First-principles data

compound; symmetry; case; theory; remark; result
CaZnHf₂O₆; Imm2, No. 44; -; DD-PBE0; -; computed E_g^dir 5.561 eV
Ti4C3Si; Pmm2; -; SevenNet-l3i5 (machine-learned potential); "doubtful: it relaxed to a cell whose proportions differ from the given one's by over 8%; without LO-TO splitting"; maximum zone-center phonon frequency (no LO-TO splitting) 669 1/cm
Zn₂GaPN₄; I-4, No. 82; -; DFT-PBEsol; -; bulk modulus 197 GPa
MgSnN2; I-42d; +2% uniaxial strain along [100], other dimensions held; DFT-r2SCAN; -; "elastic strain energy 2.797 meV atom⁻¹; uniaxial normal stress (compression negative) 3.512 GPa"